Q: What does PBE+D3(BJ) give for fluorite-type SrCl2 (Fm-3m) (-0.5% biaxial strain in the (110) plane)?
A: The energy relative to the unstrained cell is 0.229 meV/atom and the mean in-plane stress, positive in tension is -0.269 GPa.

Q: What does PBEsol+D3 give for cubic B3 In1 N4 (P$\bar{4}$3m)?
A: The theoretical smallest direct gap is 3.382 eV.

Q: What does PBEsol give for tetragonal ordered AlAs$_{0.5}$Sb$_{0.5}$ (P$\bar{4}$m2) (under biaxial strain of +1% in the (001) plane)?
A: The lowest optical phonon at the zone centre (negative if imaginary) is 75.78 cm⁻¹.

Q: What does PBEsol give for trigonal Ga2 N1 P1 (P3m1)?
A: The density of states within about 0.2 eV of the Fermi level is 0.084 states/eV per atom, the shear modulus (Hill average) is 56.43 GPa, the Young's modulus (Hill average) is 144.8 GPa, the elastic constant C11 is 178.6 GPa, the elastic constant C12 is 80.75 GPa and the elastic constant C13 is 58.74 GPa.